Simulation summary

According to HSE, an In vacancy complexed with a Zn-on-Ga antisite in InGaZnO4 in P2/m (an ordered alloy) (remark: Zn_Ga–v_In(+1) can rearrange into a lower defect; the host may rearrange around Zn_Ga–v_In(+1); a lower state of Zn_Ga–v_In(+1) may be missing; Zn_Ga–v_In can rearrange into a lower defect; shallow levels aren't counted) has a highest stable charge of 1 e. At the HSE level, a N-for-Te substitution complexed with a N-for-Te substitution in sphalerite ZnTe (remark: the host may rearrange around N_Te–N_Te(+2); shallow levels aren't counted) shows a highest stable charge of 2 e. According to HSE, P on Si's site next to a vacancy of O in alpha-quartz SiO2 in P3221 (remark: P_Si–v_O(+3) may not be converged; shallow levels aren't counted) has a highest stable charge of 3 e. At the HSE level, a Sc-for-Zr substitution complexed with a Mg-for-Zr substitution in baddeleyite (ZrO2) (remark: the host may rearrange around Mg_Zr–Sc_Zr(0); shallow levels aren't counted) shows a highest stable charge of 0 e.